Simulation summary

| Compound | Space group | Method | Remark | Result |
|---|---|---|---|---|
| H1 K1 O2 Se1 | P2_1/m | HSE06 hybrid DFT | without LO-TO splitting | top optical phonon 2045 cm⁻¹ |
| magnesium copper indium sulfide Mg2CuInS4 | I-42m | DFT (PBEsol) | doubtful | static permittivity 8.8 |